Compound & Case & Functional & Remark & Result \\
\hline
a-InGaZnO$_4$ with OH coverage of 6.9 nm⁻² & Cl atom (bonded to Ga of the surface) of reacted SiHCl3 (split into Cl2HSi (on O) and Cl (on Ga)), at a coverage of 0.86/nm² & r²SCAN+rVV10 & one small patch, and a learned potential made the glass; the surface is metastable, as it has a lower form; other products may be lower & interatomic distance of the Cl-Ga bond (adsorbate to substrate) 2.17 Å; Δz above the uppermost heavy atom of the adsorbate-free surface 1.0 Å \\
bare (0001) face of ruthenium & reaction CHO2* → H* + CO2 at a full inhibitor layer of HCOOH (bound by HCOOH → CHO2* + ½ H2; 7.6 per nm²), 1.57 nm² of surface per supercell & transition-state theory on rev-vdW-DF2//r²SCAN+rVV10 & r2SCAN+rVV10 missed its lab check on layers' densities and losses; a higher saddle may lie on the way & E$_a$(forward, 250 °C) in the Arrhenius rate law 0.80 eV; common logarithm of the forward-reaction rate coefficient in s⁻¹ at 250 °C 5.5; log10 of the reverse rate constant in s⁻¹ at 250 °C 12.6 \\
amorphous SiO2 with 4.1 OH per nm² & (cyclopentadienyl)tris(dimethylamido)hafnium adsorbed on a full inhibitor layer of trimethoxy(phenyl)silane (bound by SiPh(OMe)3 + H* → SiC8H11O2* + CH4O; 2.1 per nm²), 1.45 nm² cell, gas at 10 Pa & transition-state theory on optB88-vdW//r²SCAN+rVV10 & not checked against measurements; one patch of a glass that a learned potential made; the slab has a lower form; with estimated vibrations & base-10 logarithm of the equilibrium fractional coverage of the intact adsorbate at 250 °C, without reactions -6.4 \\
In-Ga-Zn oxide (amorphous, 1:1:2 metal atomic ratio) & O atom (bonded to 4 Zn at 1.91 to 2.01 Å), non-defective cell, melt-quench realization 1 & HSE06 on r²SCAN geometries & such values missed their lab check; a learned potential made the glass; the sign means little, as η is near 1 & ¹⁷O QCC (C_Q) 0.60 MHz \\